{"formula": "2H-AlN", "case": "N-site Se (Se_N)", "xc": "DD-RSH-CAM", "distance from the Se atom to its nearest neighbour, Al (charge +1) [Å]": 2.27, "displacement of the Se atom from the lattice site (charge +1) [Å]": 0.07, "distance from the Se atom to its nearest neighbour, Al (charge 0) [Å]": 2.28, "displacement of the Se atom from the lattice site (charge 0) [Å]": 0.11}